Simulation summary

Task: estimate the r²SCAN result for Sr3Pd4Ge2 (C2/m).
Answer: distance between the nearest palladium and germanium atoms 2.48 angstrom and distance between the nearest strontium and palladium atoms 3.07 angstrom

Task: estimate the r²SCAN+rVV10 result for H2Te2S4 (P1, No. 1).
Answer: distance between the nearest hydrogen and sulfur atoms 1.36 angstrom and distance between the nearest tellurium and sulfur atoms 2.34 angstrom